r2SCAN meta-GGA predicts that Ba3TiTa4O15 [Pc] has a conduction-band effective mass of 0.91 m_0. r2SCAN+rVV10 gives C6H5AlO6P2 [P2_1/c, no. 14] a conduction-band effective mass of 6.60 m_0. r2SCAN+rVV10 predicts that K2CaZr(C2O4)4·8H2O [I-4, no. 82] has a conduction-band effective mass of 14.00 m_0. r2SCAN+rVV10 predicts that C3N3Cl3 [C2/c] has a conduction-band effective mass of 3.00 m_0.